DFT results

Mg6MnPt5 (Immm) was studied in r²SCAN, where its 3d-projected electron count per Mn site in the occupied bands equals 5.6, its E_F-referenced center of mass of the occupied Mn 3d partial DOS equals -3.41 eV, its 5d-projected electron count per Pt site in the occupied bands equals 9.4 and its E_F-referenced center of mass of the occupied Pt 5d partial DOS equals -3.38 eV. Within r²SCAN, LaIrPtSn2 (P4/nmm) is found to have a reflectance at a wavelength of 450 nm of 39 %, a reflectance at a wavelength of 550 nm of 44 %, a reflectance at a wavelength of 633 nm of 52 % and a reflectance at a wavelength of 650 nm of 54 %. CsTlCdBr4 (P21/m) was studied in HSE06, where its calculated minimum direct band gap equals 4.40 eV, its calculated E_g (with SOC) equals 4.05 eV and its calculated min. direct gap (incl. SOC) equals 4.05 eV. Within r²SCAN, V2RuIr (Cmcm) is found to have a magnitude of e²qQ/h at the Ru site of 21.6 MHz and a position of the highest-frequency peak in the ruthenium NQR spectrum of 5.81 MHz. C9H5FN2O3 (P21/c) was studied in r²SCAN+rVV10, where its d_NN(C–H) equals 1.08 Å, its d_NN(O–N) equals 1.23 Å, its d_NN(C–N) equals 1.31 Å, its d_NN(C–O) equals 1.32 Å, its d_NN(C–F) equals 1.35 Å and its d_NN(C–C) equals 1.36 Å. LaZn2AlSi (Imm2) was studied in r²SCAN, where its cell volume per atom equals 19 Å^3/atom. Within r²SCAN, Sr2CeNpN4 (P2/m) is found to have an opposite-spin valence band edge below the VBM of 1.19 eV and a width of the fully spin-polarized energy window above the CBM of 0.13 eV. Within r²SCAN+U, La2Np2O9 (P-1) is found to have an average Bader volume of La of 18.8 Å³, an average Bader volume of Np of 14.2 Å³ and an average Bader volume of O of 13.9 Å³. Within r²SCAN, WAlGe (I4mm) is found to have a bare plasma frequency ω_pl of 3.74 eV, a square root of the mean-square Fermi velocity of 4.16 ×10⁵ m/s, a product of electrical resistivity ρ and carrier mean free path λ of 15.7 ×10⁻¹⁶ Ω m², a min. plasma freq. of 2.77 eV, a plasma frequency along the direction where it is highest of 4.14 eV and an electrical resistivity times electron mean free path (ρ·λ) for transport along the best axis of 12.9 ×10⁻¹⁶ Ω m². Within r²SCAN, Sc11Ni4Al9 (Cmmm) is found to have a bare conduction-electron plasma energy E_p of 2.74 eV, an unscreened plasma energy (minimum over polarisation directions) of 1.51 eV, a lowest plasmon excitation energy of 14.51 eV, a localized surface plasmon resonance quality factor −ε_1/ε_2 at 633 nm of 0.02, a solar absorptance of an opaque sample of 43 % and a daylight transmittance of a 10 nm film of 23 %. Within r²SCAN, Sr2CaBiO6 (R-3) is found to have a ρλ figure of merit along the worst transport axis of 43.2 ×10⁻¹⁶ Ω m² and a spin polarisation of the current of -100 %. Hg3HfO2F6 (R-3m) was studied in HSE06, where its calculated band-gap energy equals 2.5 eV. Within r²SCAN, Ca3Pd4Sn4 (I-43m) is found to have a magnitude of e²qQ/h at the Pd site of 29.1 MHz, a position of the highest-frequency peak in the palladium NQR spectrum of 8.73 MHz, a zz component of the Sn electric-field-gradient tensor in its principal axis system of -17.8 ×10²¹ V/m² and an EFG asymmetry (Sn) of 0.00. Within r²SCAN, Rb2NaGaO3 (C2/m) is found to have a 4p-projected electron count per Rb site in the occupied bands of 5.9, a centre of gravity of the occupied Rb 4p states with respect to the top of the valence band of -10.07 eV, a 4s-projected electron count per Ga site in the occupied bands of 0.6, a centre of gravity of the occupied Ga 4s states with respect to the top of the valence band of -5.44 eV, a 4p-projected electron count per Ga site in the occupied bands of 0.8 and a centre of gravity of the occupied Ga 4p states with respect to the top of the valence band of -2.21 eV. Within r²SCAN, CaSe2 (I4/mcm) is found to have a zz component of the Ca electric-field-gradient tensor in its principal axis system of 0.077 ×10²¹ V/m², an EFG asymmetry (Ca) of 0.00, a magnitude of e²qQ/h at the Ca site of 0.076 MHz, a position of the highest-frequency peak in the calcium NQR spectrum of 0.016 MHz, a zz component of the Se electric-field-gradient tensor in its principal axis system of 55.7 ×10²¹ V/m² and an EFG asymmetry (Se) of 0.08. Within r²SCAN, La3Pt2Ag2Ge4 (Immm) is found to have a bare plasma frequency ω_pl of 3.63 eV, a square root of the mean-square Fermi velocity of 4.39 ×10⁵ m/s, a product of electrical resistivity ρ and carrier mean free path λ of 17.8 ×10⁻¹⁶ Ω m², a min. plasma freq. of 2.99 eV, a plasma frequency along the direction where it is highest of 3.95 eV and an electrical resistivity times electron mean free path (ρ·λ) for transport along the best axis of 15.9 ×10⁻¹⁶ Ω m². Within r²SCAN, HfCoCuSn (F-43m) is found to have a cell volume per atom of 15 Å^3/atom. SrCa2Ag2 (P4/mbm) was studied in r²SCAN, where its bulk modulus B_0 equals 30 GPa. MgIn2Ge (P4/mmm) was studied in r²SCAN, where its avg. Bader charge (Mg) equals 1.52 e, its avg. Bader charge (In) equals -0.29 e and its avg. Bader charge (Ge) equals -0.94 e. Sc5Co4Ni (P4/mmm) was studied in r²SCAN, where its avg. Bader charge (Sc) equals 1.43 e, its avg. Bader charge (Co) equals -1.44 e and its avg. Bader charge (Ni) equals -1.41 e. RbInH2 (Pnma) was studied in r²SCAN shifted to the HSE06 gap, where its direct absorption edge (α = 10 μm⁻¹) equals 2.02 eV and its ideal solar conversion efficiency of a 0.5 micron thick PV cell without phonon-assisted absorption equals 22.6 %. Within r²SCAN, YThPd6 (P4/mmm) is found to have an enthalpy of formation of -1.0 eV/atom. KNa11 (P6/mmm) was studied in r²SCAN, where its ρλ figure of merit along the worst transport axis equals 19.7 ×10⁻¹⁶ Ω m². Within r²SCAN, La2RuPdN (P4/mmm) is found to have a bare conduction-electron plasma energy E_p of 4.41 eV, an unscreened plasma energy (minimum over polarisation directions) of 3.41 eV, a lowest plasmon excitation energy of 11.66 eV, a localized surface plasmon resonance quality factor −ε_1/ε_2 at 633 nm of 0.24, a solar absorptance of an opaque sample of 45 % and a daylight transmittance of a 10 nm film of 31 %.